| Formula | Space group | Case | Functional | Result |
|---|---|---|---|---|
| Cs3AgO | P63/mmc, #194 | - | r2SCAN | mean atomic volume 41 Å3/atom |
| CuNiFeS4 | Imma, #74 | - | r2SCAN+rVV10 | largest atomic magnetic moment 3.02 Bohr magnetons; saturation magnetization 0.15 T; magnitude of the spin polarisation of the Fermi-level density of states 16 %; energy change from FM to the most stable non-FM ordering 75.8 meV per magnetic atom |
| Au2RuSe3 | P1, #1 | - | r2SCAN+rVV10 | mean atomic volume 21 Å3/atom |
| NiPd2O3 | Pmm2, #25 | - | r2SCAN+U | magnetic moment 0.0 μ_B/atom |
| CaAuOF | R3m | - | HSE06 | computed minimum direct energy gap 4.17 eV |
| Ce2Fe3Ni | R-3m, #166 | - | r2SCAN+rVV10 | formation energy 0.0 eV per atom |
| BaYGe2 | P21/c, #14 | - | r2SCAN | formation energy -0.8 eV per atom |
| La3Ag3Al2 | Pmm2 | - | r2SCAN | mean atomic volume 25 Å3/atom |
| LaMnF6 | P-1, #2 | - | r2SCAN+U | mean atomic volume 14 Å3/atom |
| MgGeBi2 | R3m, #160 | - | r2SCAN+rVV10 | formation energy 0.0 eV per atom |
| NiGaCrO4 | Imma, #74 | - | r2SCAN+U | mean atomic volume 10 Å3/atom |
| YHf3N3 | P6/mmm, #191 | - | r2SCAN | mass density 9.51 g/cm³; formation energy ΔE_cp relative to the most competing phases 300 meV per atom; atomisation energy per atom 6.78 eV per atom; D(E_F) 0.40 per eV per atom |
| Sr2YAlO5 | C2/m, #12 | - | r2SCAN | magnetic moment 0.0 μ_B/atom |
| YIn2N3 | P3m1 | - | r2SCAN | mass density 6.54 g/cm³; formation energy ΔE_cp relative to the most competing phases 35 meV per atom; atomisation energy per atom 4.57 eV per atom; D(E_F) 0.10 per eV per atom |
| HfFeAs2 | Pnma, #62 | no spin | r2SCAN+rVV10 | mass density 9.76 g/cm³; atomisation energy per atom 4.73 eV per atom; D(E_F) 0.651 per eV per atom |
| Cs2BaTiSe5 | P21, #4 | - | rev-vdW-DF2 | magnetic moment 0.0 μ_B/atom |